Within PET-MAD-S 1.6 (machine-learned potential), Hf5C4O (R-3m) is found to have a volume of 12 Å³/atom.

SiH8 (I-4m2) (external pressure of 0.5 GPa) was studied in vdW-DF-C09, where its volume equals 10 Å³/atom.

Within DFT-HSE06, Fr9Bi2Sb (Immm) is found to have a volume of 55 Å³/atom.

Within SCAN+rVV10, Au2GaAsSe4 (I-4) is found to have a volume of 25 Å³/atom.